{"formula": "HfZr2Ta3Mn6", "sg": "Cmmm", "xc": "optB86b-vdW", "remark": "doubtful: it includes the strain energy of another functional's geometry", "energy of mixing from HfTaMn2 and ZrTaMn2 in the P4/mmm structure [meV/atom]": 0.406}